r2SCAN run on non-crystalline InGaZnO4, O atom (neighbours Ga at 1.90 Å (which has 3 O), Ga at 1.94 Å (5 O), Ga at 1.97 Å (4 O); 1.97 Å from the defect) at an O vacancy (charge +1; the missing O was bonded to 2 Ga and 1 Zn; nearest metals Ga at 1.1 Å, Zn at 2.1 Å, Ga at 2.8 Å, Ga at 3.0 Å and Ga at 3.2 Å) (remark: a learned potential made the glass; this form is never the stable one in HSE06) finished: s-channel spin population in the atom's projector augmented-wave sphere = 0.006 electrons, np↑ − np↓ within the atomic PAW sphere = 0.066 electrons